Formula	System	Functional	Remark	Stable charge across the gap of Ge [e]
Cl-decorated Ge dangling-bond defect (two Ge-Ge back bonds, one Ge-O back bond) close to the Ge(001)-GeO₂ interface	located in Ge, interface 1 at a distance of 0.8 Å	HISS	one site in one model; shallow levels aren't counted; a lower structure may be missing	0.00
interstitial H near the Al₂O₃/Ge(001) interface	2.2 Å into the amorphous Al2O3 from interface 2, the lower (001) face of Ge against Al2O3, bonded to 1 O at charge +1, bonded to 1 O at charge -1	r2SCAN	one site in one model; shallow levels aren't counted	1